Simulation summary

- CsCl-type CoFe, (110) face, 6.0 Å film: PBE net moment 2.25 μB/atom
- Ti2GeSi3 (P2/c, no. 13), (001) face, 4.3 Å film: rev-vdW-DF2 theoretical band gap 0.00 eV
- BaAg2TiS4 (I222), (010) surface, 7.0 Å film: LDA surface energy 0.33 J/m2
- BiOCl, free-standing 2D crystal: RPBE ionization energy 7.23 eV